Compound	Space group	Case	Functional	Average volume per atom [A^3/atom]
K2FBr	R-3m, no. 166	-	PBEsol	26.0
AlIn2ScN4	R-3m, no. 166	-	LDA	10.9
MnGa2In6	P-62m	-	HSE12	23.8
OF2	I41/amd	at 2 GPa	PBEsol+D3	12.7
BeK2GeCl6	R3, no. 146	-	PET-OMat-S (machine-learned potential)	33.3
GaInCu2Te4	I-4, no. 82	P = 8 GPa	MS0	25.2
TaTi3Ge2	P-3m1, no. 164	-	optPBE-vdW	16.1
LaSi2TaO8	I-4m2, no. 119	-	r2SCAN	11.8
BaSrTe2	P4/mmm	+1% uniaxial strain along [001]	WC	39.5
Cd4Mg2SeTe5	P3m1, no. 156	-	revPBE0	34.2
TiHfSe4	P2/m, no. 10	(100) plane strained biaxially by +1%	rVV10	24.4
GaAuMg2Sr	I4mm, no. 107	-	r2SCAN	23.9
Cu3Si2	R-3m, no. 166	-	vdW-DF2	13.9
PbB2SnO6	R-3, no. 148	uniaxial strain ∥ [0001]: +2%	r2SCAN	12.2
InAg5	P-6m2, no. 187	-	optB86b-vdW	18.2
ZnBeSTe	R3m, no. 160	uniaxial strain ∥ [0001]: -0.8%	PET-OMAD-S (machine-learned potential)	20.8